DFT results

Formula & Symmetry & System & Method & Remark & Result & measured \\
\hline
Sc2IrCo & Fm-3m & (110) surface, 8.9 Å film & r2SCAN & - & magnetization M 0.2 μ_B/atom & - \\
YPdTl & P31m & tin-on-thallium substitution (SnTl), 1-in-9 replacement & MACE-MPA-0 (machine-learned potential) & - & substitution energy E$_{sub}$ -0.9 eV & - \\
Hf$_3$WC$_4$ & C2/m & - & PBEsol & - & volume 12 Å³/atom & - \\
YMoN$_3$ & C2/c & (0 0 1) facet, 8.6 Å thick layer & PBEsol & - & specific surface energy 1.5 J m-2 & - \\
Ba2PdZn4Ge3 & C222 & Ga substituting for Zn (site 1 of 3), 1 in 12 & LDA & - & mean density of states in a window of roughly ±0.4 eV centred on E$_F$ 0.278 states/eV per atom & - \\
V11Mo & Immm & (001) surface, 12.6 Å film & HSE06 & - & mean density of states in a window of roughly ±0.2 eV centred on E$_F$ 1.112 states/eV per atom & - \\
SnGeS3 & P21/c & sheet, 1 layer & rVV10 & - & IP 5.8 eV & - \\
CdZn$_2$Se$_2$Te & P3m1 & (11$\bar{2}$0) facet, 6.3 Å thick layer & HISS+SOC & - & calculated bandgap energy 2.8 eV & - \\
NiPd$_5$Sn$_8$ & P1 & - & MACE-MPA-0 (machine-learned potential) & - & formation energy from the elements -0.4 eV per atom & - \\
H$_3$OBr & - & isolated sheet & LDA & doubtful & CBM depth below vacuum 2.7 eV & - \\
keatite (SiO2) & P43212 & Ir substituting for Si (site 1 of 2), 1 in 12 & HSE06 & doubtful: the run may have ended in a false, metastable or unconverged electronic or spin state & substitution energy E$_{sub}$ 10.1 eV & - \\
corundum-type V$_2$O$_3$ & - & - & TM & doubtful: it includes the strain energy of another functional's geometry & formation energy from the elements -2.4 eV per atom & formation enthalpy = -1219 kJ/mol (298 K) \\